{"compound": "Ba2HgAs2", "space_group": "Cmc21", "system": "-0.8% biaxial strain in the (001) plane", "method": "r2SCAN meta-GGA", "energy difference ΔE with respect to the unstrained lattice [meV atom⁻¹]": 0.939, "average of the two in-plane principal stresses (tension taken as positive) [GPa]": -0.520}
{"compound": "Pb4GeS5", "space_group": "I4, tetragonal", "system": "-2.4% biaxial strain in (001), no Poisson relaxation", "method": "PET-OMAD-S (machine-learned potential)", "energy difference ΔE with respect to the unstrained lattice [meV atom⁻¹]": 14.07, "average of the two in-plane principal stresses (tension taken as positive) [GPa]": -4.061}